Calculated properties

Compound	Case	Theory	Remark	Nearest-neighbor Y-O distance (charge state 0) [Å]	Yttrium displacement from the lattice site in the 0 charge state [Å]
rhombohedral BTO	yttrium-on-barium substitution (YBa)	DFT (r2SCAN)	this charge state isn't settled	2.30	0.52